ordered AlSb0.5As0.5 (P-4m2); HSEsol; ε_inf 9.25; lowest optical phonon frequency at Γ 83 1/cm; wavenumber of the highest vibrational mode at the Brillouin zone center with TO–LO splitting 372 1/cm
Ga2SiO4F2 (Pnma); HSE06 hybrid DFT; magnetization M 0.0 μB/atom